Calculated properties

Crystal	Symmetry	Case	Method	Remark	Surface energy [J/m²]
ordered Hf0.5Ti0.5N (100) surface	P4/nmm, no. 129	9.4 Å film	DFT-PBEsol	doubtful: it includes the strain energy of another functional's geometry	2.9
Mo3Al	Immm	(010) surface, 4.4 Å film	revPBE	doubtful: it includes the strain energy of another functional's geometry	2.2